Q: What does r2SCAN+rVV10 give for HfCp(NMe2)3 adsorbed on AlN(0001), with NH2 on three in four of the top Al atoms and NH3 on the rest (coverage 1.00 per nm², intact) (remark: the slab has an unscreened polarization field)?
A: The shortest nonbonded distance from adsorbate H to surface H is 2.12 Å, the largest change in Hf-C bond length on adsorption is -0.050 Å, the largest change in Hf-N bond length on adsorption is 0.019 Å and the largest change in C-N bond length on adsorption is 0.011 Å.

Task: estimate the r2SCAN+rVV10 result for W(NtBu)2(NMe2)2 adsorbed on 4H-SiC(0001), with one OH on each top Si atom (undissociated, 0.56 molecules/nm²) (remark: an idealized termination).
Answer: shortest nonbonded distance from adsorbate H to surface H 2.04 Å

Q: What does r2SCAN+rVV10 give for Ta(NMe2)5 adsorbed on hydroxylated α-Al2O3(0001), with 15.3 bridging OH per nm² (undissociated, 0.73 molecules/nm²)?
A: The shortest nonbonded distance from adsorbate H to surface H is 2.01 Å.

Task: estimate the r2SCAN+rVV10 result for acetone adsorbed on TiN(111), with a full layer of NH in the places of the next N (undissociated, 1.08 molecules/nm²) (remark: an idealized termination).
Answer: shortest nonbonded distance from adsorbate H to surface H 2.10 Å

Q: What does r2SCAN+rVV10 give for BuPO3H2 adsorbed on Si(100)-(2×1), with one H on each dimer atom (undissociated, 0.42 molecules/nm²)?
A: The shortest nonbonded distance from adsorbate H to surface H is 1.70 Å and the largest change in P-O bond length on adsorption is -0.014 Å.

Q: What does r2SCAN+rVV10 give for Ru(EtCp)2 adsorbed on β-Si3N4(0001) with 6.0 NH2 and 6.0 NH per nm² (undissociated, 0.67 molecules/nm²)?
A: The shortest nonbonded distance from adsorbate H to surface H is 1.93 Å.

Task: estimate the r2SCAN+rVV10 result for HNMe2 adsorbed on α-cristobalite SiO2(101) with 4.9 Si-CH3 per nm² (undissociated, 0.61 molecules/nm²).
Answer: shortest nonbonded distance from adsorbate H to surface H 2.13 Å

Q: What does r2SCAN+rVV10 give for SiHMe3 adsorbed on amorphous InGaZnO4 with 6.9 OH per nm² (undissociated, 0.86 molecules/nm²) (remark: one small patch, and a learned potential made the glass; the surface is metastable, as it has a lower form)?
A: The shortest nonbonded distance from adsorbate H to surface H is 2.01 Å and the largest change in Si-H bond length on adsorption is 0.010 Å.